Computed values

an isolated pair of neutral S and Sr atoms (lowest electronic state found, head-on collision, by centre-of-mass energy) was studied in scalar-relativistic PBE0 (remark: not checked against measurements), where its classical turning point at 1000 eV equals 0.529 Å and its classical turning point at 3000 eV equals 0.3537 Å.